DFT results

Compound & Case & Functional & Remark & Result \\
\hline
transition state for diffusion of B into the Al-terminated θ-CuAl2(001) surface & 1.4 B/nm², most stable subsurface site at depth ≤ 2.15 Å ↔ most stable site at depth 2.15–5 Å & rev-vdW-DF2 & - & h_B above the clean-surface top atomic plane -1.83 Å; nearest-neighbor B–Al distance 2.11 Å; nearest-neighbor B–Cu distance 2.30 Å; Bader effective charge of B -2.14 e \\
transition state for diffusion of B into the Si-terminated C49-TiSi2(021) surface & axes a < c < b, 1.2 B atoms/nm², between its most stable site on the surface and that up to 2.37 Å deep & rev-vdW-DF2 & the real surface would probably be partly covered by its own adatoms; the saddle leads to a state with a displaced host atom & h_B above the clean-surface top atomic plane -2.24 Å; nearest-neighbor B–Si distance 2.07 Å; nearest-neighbor B–Ti distance 2.51 Å; Bader effective charge of B -1.32 e \\